Crystal  Space group  Theory  Formation energy [eV per atom]
PdAuIn2  P4/mmm  DFT-PBEsol  -0.31